{"compound": "hexagonal GaN", "system": "(Li_{Ga} + As_{N}) complex, charge +1, spin 1/2, about C1 symmetry, nucleus: Ga with 4 N at 1.91 to 2.26 Å and 1 Li at 2.51 Å, 4.02 Å from the atom with the most spin", "method": "HSE06", "remark": "a lower, rearranged state exists; the isotropic part lacks core polarization", "isotropic ⁶⁹Ga hyperfine coupling a [MHz]": 14.4, "axial ⁶⁹Ga hyperfine coupling b (A∥ = a + 2b) [MHz]": 2.08}